First-principles data

SCAN+rVV10 run on VRuGa (space group I4mm), tungsten-on-vanadium substitution (W_V), 1 in 9 finished: density of states within about 0.4 eV of the Fermi energy = 0.557 states/eV per atom
DFT (PBEsol) run on SrIrIn₂ (001) (space group Cmcm), 8.0 Å film finished: WF = 3.76 eV
HSE06 hybrid DFT run on TiNbCo₆ (space group Fm3̄m), neutral cobalt vacancy (VCo), 32-atom cell, from the pure elements (remark: doubtful: it includes the strain energy of another functional's geometry) finished: formation energy = -7.08 eV
DFT (PBEsol) run on La₂CoPdC (space group P4/mmm), zinc-on-palladium substitution (ZnPd), 1 in 6 finished: substitutional energy = 0.80 eV
r2SCAN+rVV10 run on Ba₂SnTe₃ (space group P1̄), iodine-on-tellurium substitution (ITe) (5-fold site), 1 in 18 (remark: doubtful: it includes the strain energy of another functional's geometry) finished: substitutional energy = 0.11 eV
DFT (PBEsol) run on CrNiN₂ (110) (space group I4̄2d), 7.6 Å film finished: WF = 5.20 eV
r2SCAN meta-GGA run on CaNi₄Sn₂ (101) (space group I4/mcm), 5.4 Å film finished: average nearest-neighbor distance ⟨dNN⟩ = 2.471 Å, slab thickness d between the centres of the outermost atoms = 4.552 Å, min. internuclear distance = 2.330 Å
HSEsol run on MnAu₂Ag (100) (space group I4̄m2), 8.0 Å film finished: net magnetic moment μ = 1.18 μB/atom
r2SCAN meta-GGA run on AgPd5InSb (space group I4mm) (remark: doubtful: the cell and its end members may not have kept one structure) finished: mixing energy relative to Ag₆InSb and Pd₆InSb in the I4/mmm structure = -51.93 meV per atom
DFT (PBEsol) run on Fr₂Se, film with its surfaces parallel to the (110) planes, about 15 Å thick, with Rb for the outermost Fr finished: valence band maximum below the vacuum level = 3.40 eV
optB88-vdW run on ordered Sn₀.₅Ge₀.₄₃₇₅Si₀.₀₆₂₅ (space group P3m1), neutral tin interstitial (Snᵢ), 48-atom cell finished: density of states within about 0.4 eV of the Fermi energy = 0.194 states/eV per atom
DFT-LDA run on CdBiO3 (space group R3) finished: modulus of rigidity (Hill average) = 36.51 GPa, E_VRH = 99.19 GPa, C11 = 211.3 GPa, C12 = 128.6 GPa, C13 = 81.34 GPa, C33 = 121.0 GPa